Simulation summary

Zirconium incorporated on the magnesium sublattice (ZrMg) in magnesia (Fm-3m) (ground-state configuration in each charge state) was studied in DFT-r2SCAN (remark: the supercell may bias an open shell's anisotropy; not checked against measurements), where its biaxial strain coefficient of the defect formation energy ((001) plane, tensile positive), lowest value over all orientations, charge state 0 equals -170 meV/%, its maximum dE_f/dε over defect orientations for biaxial tensile strain in the (001) plane, charge state 0 equals -122 meV/%, its strain sensitivity of the defect formation energy under [110] uniaxial tensile stress, signed minimum over orientations (q = 0) equals -81 meV/% and its strain derivative of the defect formation energy for uniaxial stress along [110] (tensile strain positive), charge state 0, maximum over defect orientations equals -58 meV/%.
Within DD-r2SCAN, the complex formed by fluorine incorporated on the oxygen sublattice and interstitial fluorine (F<sub>O</sub>–F<sub>i</sub>) in c-indium sesquioxide (ground-state configuration in each charge state) (remark: the supercell may bias an open shell's anisotropy; not checked against measurements) is found to have a lowest (most negative or least positive) strain derivative of the formation energy among defect orientations, (001) biaxial tension, charge state +1, Fermi level at the valence band maximum of -126 meV/%, a maximum dE_f/dε over defect orientations for biaxial tensile strain in the (001) plane, q = +1, E<sub>F</sub> at the VBM of -82 meV/%, a dE_f/dε for uniaxial stress ∥ [110] (ε > 0 in tension, q = +1, E<sub>F</sub> = E<sub>VBM</sub>, min. over orientations) of -86 meV/% and a formation energy change per unit tensile strain under [110] uniaxial stress, highest value over orientations, q = +1, E<sub>F</sub> at the valence band maximum of -1 meV/%.
Within DFT-r2SCAN, the complex formed by nitrogen incorporated on the oxygen sublattice and interstitial lithium (N<sub>O</sub>–Li<sub>i</sub>) in monoclinic hafnium dioxide (ground-state configuration in each charge state) (remark: the pair may not be bound; the supercell may bias an open shell's anisotropy; not checked against measurements) is found to have a biaxial strain coefficient of the formation energy ((001) plane, tensile strain positive) in charge state +3, Fermi energy at the valence-band maximum of -88 meV/% and a dE_f/dε (uniaxial stress ∥ [100], tensile ε > 0, q = +3, E<sub>F</sub> = E<sub>VBM</sub>) of 23 meV/%.
The complex formed by boron incorporated on the silicon sublattice and carbon incorporated on the nitrogen sublattice (BSi–CN) in beta-trisilicon tetranitride (P6<sub>3</sub>/m) (ground-state configuration in each charge state) was studied in DFT-r2SCAN (remark: the supercell may bias an open shell's anisotropy; not checked against measurements), where its biaxial strain coefficient of the formation energy ((001) plane, tensile strain positive) in charge state -1, Fermi energy at the valence-band maximum equals 9 meV/%, its dE_f/dε for uniaxial stress ∥ [100] (ε > 0 in tension, q = -1, E<sub>F</sub> = E<sub>VBM</sub>, min. over orientations) equals -3 meV/% and its formation energy change per unit tensile strain under [100] uniaxial stress, highest value over orientations, q = -1, E<sub>F</sub> at the valence band maximum equals 11 meV/%.
Osmium incorporated on the zirconium sublattice (OsZr) in baddeleyite (zirconium oxide) (ground-state configuration in each charge state) was studied in DD-r2SCAN (remark: the supercell may bias an open shell's anisotropy; not checked against measurements), where its biaxial strain coefficient of the formation energy ((001) plane, tensile strain positive) in charge state +1, Fermi energy at the valence-band maximum equals 156 meV/% and its dE_f/dε (uniaxial stress ∥ [100], tensile ε > 0, q = +1, E<sub>F</sub> = E<sub>VBM</sub>) equals 41 meV/%.
Interstitial boron (B<sub>i</sub>) in alpha-quartz silicon dioxide (P3<sub>2</sub>21) (ground-state configuration in each charge state) was studied in DFT-HSE06 (remark: a doubtful state; not checked against measurements), where its biaxial strain coefficient of the formation energy ((001) plane, tensile strain positive) in charge state +3, Fermi energy at the valence-band maximum equals 51 meV/%, its dE_f/dε for uniaxial stress ∥ [100] (ε > 0 in tension, q = +3, E<sub>F</sub> = E<sub>VBM</sub>, min. over orientations) equals 22 meV/% and its formation energy change per unit tensile strain under [100] uniaxial stress, highest value over orientations, q = +3, E<sub>F</sub> at the valence band maximum equals 27 meV/%.
Within DFT-r2SCAN, a Tc atom occupying a Ga lattice site in InGaZnO4 (No. 10) (with its cations ordered, in its lowest form at each charge) (remark: the supercell may bias an open shell's anisotropy; not checked against measurements) is found to have a biaxial strain coefficient of the formation energy ((001) plane, tensile strain positive) in charge state +2, Fermi energy at the valence-band maximum of 69 meV/% and a dE_f/dε (uniaxial stress ∥ [100], tensile ε > 0, q = +2, E<sub>F</sub> = E<sub>VBM</sub>) of 4 meV/%.
Molybdenum incorporated on the gallium sublattice (MoGa) in beta-gallia (C2/m) (ground-state configuration in each charge state) was studied in DFT-r2SCAN (remark: the supercell may bias an open shell's anisotropy; not checked against measurements), where its biaxial strain coefficient of the formation energy ((001) plane, tensile strain positive) in charge state +2, Fermi energy at the valence-band maximum equals -57 meV/% and its dE_f/dε (uniaxial stress ∥ [100], tensile ε > 0, q = +2, E<sub>F</sub> = E<sub>VBM</sub>) equals 23 meV/%.
Within DD-r2SCAN, copper incorporated on the hafnium sublattice (CuHf) in zircon-type hafnium orthosilicate (ground-state configuration in each charge state) (remark: the supercell may bias an open shell's anisotropy; not checked against measurements) is found to have a biaxial strain coefficient of the formation energy ((001) plane, tensile strain positive) in charge state -1, Fermi energy at the valence-band maximum of 154 meV/%, a dE_f/dε for uniaxial stress ∥ [100] (ε > 0 in tension, q = -1, E<sub>F</sub> = E<sub>VBM</sub>, min. over orientations) of 67 meV/% and a formation energy change per unit tensile strain under [100] uniaxial stress, highest value over orientations, q = -1, E<sub>F</sub> at the valence band maximum of 80 meV/%.
N on O's site next to a vacancy of Al in α-Al2O3 (R-3c) (in its lowest form at each charge) was studied in DFT-HSE06 (remark: the supercell may bias an open shell's anisotropy; not checked against measurements), where its biaxial strain coefficient of the formation energy ((001) plane, tensile strain positive) in charge state -3, Fermi energy at the valence-band maximum equals -417 meV/%, its dE_f/dε for uniaxial stress ∥ [100] (ε > 0 in tension, q = -3, E<sub>F</sub> = E<sub>VBM</sub>, min. over orientations) equals -152 meV/% and its formation energy change per unit tensile strain under [100] uniaxial stress, highest value over orientations, q = -3, E<sub>F</sub> at the valence band maximum equals -136 meV/%.
Within DFT-HSE06, Mn on Hf's site in HfZrO4 (Pc) (an ordered alloy, in its lowest form at each charge) (remark: the supercell may bias an open shell's anisotropy; not checked against measurements) is found to have a biaxial strain coefficient of the formation energy ((001) plane, tensile strain positive) in charge state -2, Fermi energy at the valence-band maximum of -60 meV/% and a dE_f/dε (uniaxial stress ∥ [100], tensile ε > 0, q = -2, E<sub>F</sub> = E<sub>VBM</sub>) of 23 meV/%.
An aluminum–oxygen divacancy (VAl–VO) in rhombohedral perovskite lanthanum aluminum oxide (ground-state configuration in each charge state) was studied in DD-r2SCAN (remark: rough, as the host's stress is far from linear; the supercell may bias an open shell's anisotropy; not checked against measurements), where its biaxial strain coefficient of the formation energy ((001) plane, tensile strain positive) in charge state -2, Fermi energy at the valence-band maximum equals -92 meV/%, its dE_f/dε for uniaxial stress ∥ [100] (ε > 0 in tension, q = -2, E<sub>F</sub> = E<sub>VBM</sub>, min. over orientations) equals -82 meV/% and its formation energy change per unit tensile strain under [100] uniaxial stress, highest value over orientations, q = -2, E<sub>F</sub> at the valence band maximum equals 10 meV/%.